the aqueous cleavage of the Si-C bond of Si(OH)3-C(SiH3)3 (a cluster model of SiC or SiCO) by HF, 3 further explicit waters, etchant at 1 mol/L, associative path by LC-ωPBE-D3(BJ)/SMD//B3LYP-D4 (remark: this method missed its lab check; the change with temperature is unreliable; rough, as its top isn't a saddle) → log10 of the per-bond transition state theory rate in s⁻¹ at 80 °C in 1 M etchant -6.7
copper oxide Cu2O [Pn-3m, no. 224], iron interstitial defect by HSE06 (remark: a lower state may be missing; a further charge may be stable; this method missed its lab check) → lowest stable charge state q 0.00 e
gas-phase dissociation InMeF(dmp) → InF(dmp) + CH3, dmp: 3-dimethylaminopropyl by ωB97M-V//ωB97X-D3(BJ) (remark: not checked against measurements) → D_0 2.80 eV
the gas-phase ion-pair formation e⁻ + WSF2 → WSF⁺ + F⁻ + e⁻ by B2GP-PLYP-D3(BJ)//ωB97X-D3(BJ) (remark: not checked against measurements; spin-contaminated) → thermodynamic energy threshold E_thr at 0 K 11.22 eV
ZrO2:(Y,W) in the polar Pca2₁ phase, on 12.5% and 6.25% of cation sites respectively, unstressed, disorder represented by a single Zr26Y4W2O64 quasirandom cell by r2SCAN (remark: not checked against measurements) → bulk modulus (Voigt–Reuss–Hill average) 175 GPa, GH 91 GPa
the gas-phase ion-pair formation e⁻ + Se(OH)(OMe) → Se(OMe)⁺ + OH⁻ + e⁻ by r²SCAN-D4//ωB97X-D3(BJ) (remark: not checked against measurements) → thermodynamic energy threshold E_thr at 0 K 9.82 eV
amorphous phase of CaMgSi2O6, reaction Ca-O + H2O → Ca-OH + H-O of one molecule with one Ca-O bond, at one 2.24 Å bond picked for a low transition state, with the attacked Ca bonded to 5 O, and the leaving O to 1 Si, 1 Mg and 1 Ca at angles of 99° and 107° to the bond, in the product by r²SCAN+rVV10 (remark: a learned potential made the glass; other bonds change too; the attacked bond doesn't fully break) → distance between the attacked Ca and the leaving O 2.41 Å, Ca–O distance (attacked atom to the molecule's O) 2.24 Å, distance d(O–H) between the molecule's O and the H being transferred 2.98 Å, distance between the leaving-group oxygen and the transferring hydrogen 1.00 Å
clean W(110) surface, tetrakis(dimethylamido)hafnium adsorbed on a full inhibitor layer of butanoic acid (bound by nPrCOOH → C4H7O* + O* + ½ H2; 4.0 per nm²), less one molecule per cell,, slab cell with a surface area of 1.48 nm² by transition-state theory on r²SCAN+rVV10 (remark: not checked against measurements; with estimated vibrations) → Arrhenius activation energy Ea,des for desorption of the intact molecule, T = 250 °C 1.13 eV, log10(ν_des / s⁻¹) for desorption of the intact molecule at 250 °C 19.1, log10 of the molecular desorption rate constant in s⁻¹ at 150 °C 5.7, log10 of the molecular desorption rate constant in s⁻¹ at 250 °C 8.2, log10 of the molecular desorption rate constant in s⁻¹ at 350 °C 10.0
Xe–Ir pair (neutral atoms, isolated), lowest electronic state found, relative to the separated-atom limit by scalar-relativistic PBE0 (remark: not checked against measurements) → interaction energy at a separation of 0.4 Å 8799.3 eV, interaction energy at a separation of 0.45 Å 6124.5 eV, interaction energy at a separation of 0.5 Å 4418.0 eV, interaction energy at a separation of 0.6 Å 2464.5 eV, interaction energy at a separation of 0.7 Å 1424.6 eV, interaction energy at a separation of 0.8 Å 850.2 eV
beta-Si3N4 [P63/m, no. 176], defect pair of substitutional oxygen on the nitrogen site and substitutional phosphorus on the silicon site, charge +1, spin 1/2, on the N site with 3 Si at a mean 1.73 Å, about Cs symmetry, nucleus: O with 2 Si at 1.65 Å, part of the defect, 3.04 Å from the atom with the most spin by HSE06 (remark: this charge is never the stable one) → Fermi contact hyperfine coupling a_iso of ¹⁷O 0.55 MHz, ¹⁷O anisotropic HFCC A_aniso (A∥ = A_iso + 2A_aniso) -0.13 MHz, eQV_zz/h at the ¹⁷O nucleus -5.53 MHz, asymmetry parameter η 0.30, Voronoi spin population of the atom -0.001 electrons
aluminum nitride AlN [P63mc, no. 186], cleavage fracture along a (10-10) sheet of Li_i defects, B4 structure, planar density of lithium atoms 1.62/nm², equivalent to 1 in 4 primitive cells of the plane, zero net cell charge, atomic layers 1.79 Å apart at the cleavage plane, each half ending in Al and N by PBEsol on rescaled r²SCAN geometries (remark: not checked against measurements; may depend on the slab's thickness) → change in relaxed cleavage energy per lithium atom (energy of segregation from the crystal to the cleaved surface, negative means embrittlement) -4.13 eV, relative change in relaxed W_sep vs. the pure crystal -22.7 %, relaxed work of separation W_sep (both surfaces combined) 3.62 J/m2
the reaction Co(iPr-amd)2* → Co(iPr-amd)* + iPr-amd* on Co/Si-terminated CoSi(100), iPr-amd: N,N'-diisopropylacetamidinate by RPBE//rev-vdW-DF2 (remark: this method puts whole depositions too far uphill; close to its periodic image, so may depend on the cell's size; may be bound too weakly, as this method favours another spin) → reaction energy at infinite separation of the adsorbed species -1.46 eV